We ran PBEsol on CaZnGe [P-6m2] (remark: without LO-TO splitting) and found that its highest zone-center phonon frequency is 243 cm⁻¹.

We ran r2SCAN+D3(BJ) on monoclinic ordered MoS<sub>0.5</sub>Se<sub>0.5</sub>Te [C2/m, no. 12] and found that its hole mass (harmonic mean over directions) is 0.983 m_e.

When the (001) surface of tetragonal Cs<sub>4</sub>CaF<sub>5</sub> [I4/m, no. 87] (9.0 Å film) is calculated with r²SCAN, the work function is 1.80 eV.

We ran BEEF-vdW on a (11-20) film of In4P3As (about 10 Å thick ({110} on the underlying cubic axes)) and found that its ionization potential is 5.36 eV.

When iron incorporated on the palladium sublattice in tetragonal Y<sub>2</sub>PdAu<sub>3</sub>Al<sub>4</sub> [P-4m2, no. 115] (1 in 4) is calculated with r²SCAN, the lattice constant a is 4.260 Å, the lattice constant c is 10.53 Å, the mean distance from the doped site to its 4 nearest neighbours is 2.522 Å and the change in volume per atom is -0.323 %.

We ran MACE-MPA-0 (machine-learned potential) on tetragonal NbPt<sub>3</sub>Al<sub>2</sub> [P4/mmm, no. 123] and found that its volume is 15.0 Å³ per atom.

We ran r²SCAN on orthorhombic ordered Hf<sub>0.75</sub>Ti<sub>0.25</sub>TaSi [Amm2, no. 38] and found that its density is 11.26 g/cm³, its mean distance to the nearest neighbour is 2.699 Å, its lattice constant a is 5.384 Å, its lattice constant b is 5.383 Å, its lattice constant c is 14.44 Å and its mean distance from Ti to its 5 nearest neighbours is 2.745 Å.

When the (101) surface of CuAu-type NbIr (11.4 Å film) is calculated with rVV10 (remark: doubtful: the cells may differ in a second way, such as a distortion that only some of them made, so their differences needn't come from the stated change), the density of states within about 0.2 eV of the Fermi level is 0.654 states/eV per atom.

We ran SevenNet-l3i5 (machine-learned potential) on monoclinic BaAgBiSe<sub>3</sub> [P2<sub>1</sub>/m, no. 11] and found that its shear modulus (Hill average) is 14.52 GPa, its Young's modulus (Hill average) is 37.80 GPa, its Poisson's ratio (Hill average) is 0.302, its longitudinal speed of sound in a polycrystal is 2.832 km/s, its transverse speed of sound in a polycrystal is 1.508 km/s and its elastic Debye temperature is 161.5 K.

When a neutral sulfur antisite on the tellurium site (site 2 of 3) in triclinic BaAg<sub>2</sub>SiSTe<sub>3</sub> [P1, no. 1] (32-atom cell) is calculated with HSE06, the calculated widest gap near the Fermi level is 1.317 eV and the calculated gap between filled and empty levels is 1.317 eV.

When the (100) surface of Sr2Ir2Sn [C2/c] (9.9 Å film) is calculated with HSE06, the density of states within about 0.2 eV of the Fermi level is 0.532 states/eV per atom.

We ran HSE06 on Ni6In2SnSb [P-6m2] and found that its calculated band gap is 0.00 eV.

When the (010) surface of Sr2PdAuIn4 [Amm2] (11.4 Å film) is calculated with r²SCAN (remark: doubtful), the density of states within about 0.2 eV of the Fermi level is 0.521 states/eV per atom.

We ran mBEEF on the (100) surface of CaTiIr2Ge [I-4m2] (4.0 Å film) and found that its density of states within about 0.2 eV of the Fermi level is 0.863 states/eV per atom.

We ran HISS on rhombohedral SrPtAl<sub>2</sub> [R-3m, no. 166] and found that its density of states within about 0.4 eV of the Fermi level is 0.538 states/eV per atom.

When IrRhAl6 [C2/m] is calculated with PET-MAD-S 1.6 (machine-learned potential), the formation energy is -0.73 eV per atom.